First-principles data

When MoSiC2 (11-20) (R3m) (4.6 Å thick) is calculated with GGA-PBEsol, the work function is 4.72 eV.